| Compound | Symmetry | Case | Functional | Remark | Effective mass of electrons [m0] |
|---|---|---|---|---|---|
| TlAsSe3 | P21 | - | HISS | - | 0.27 |
| ordered GeS0.25Se0.75 | Cmc21 | freestanding sheet, 2-layer-thick film | HSE06 hybrid DFT | doubtful | 0.23 |